DFT-r2SCAN run on CsRbTlInO₄ (space group P2/m) finished: mean electronic dielectric constant ε∞ = 4.423, orientationally averaged refractive index in the long-wavelength limit = 2.103
DFT-r2SCAN run on Ca₂SiGeO₆ (space group Fm3̄m) finished: mean atomic volume = 10 Å³ per atom